DFT (PBEsol) predicts that the ledge along [011] on the (100) surface terminated by the Al layer of RuAl in Pm-3m (unreconstructed, one layer high, from the vicinal (6 -1 1) surface with terraces 12.6 Å wide, second lowest-energy edge termination in PBEsol at midway chemical potentials, whose least coordinated atom is Al with 4 neighbours, with 1 more Al atom per period than the crystal and its terraces would have) (remark: such dipoles came out smaller than the few measured ones) has a step-edge dipole p_step per unit cell along the step (positive if the work function drops) of -0.635 D.